DFT-r2SCAN run on Mn3GeN (Cmcm, #63) finished: average volume per atom = 13 A^3/atom
r2SCAN shifted to the HSE06 gap run on HfCu2SeS2 (C2/m, #12) finished: RI at 589 nm (along b) = 3.20, n(589 nm) at 20° from the a axis = 3.20, n (λ = 589 nm, E at 27° to c) = 3.49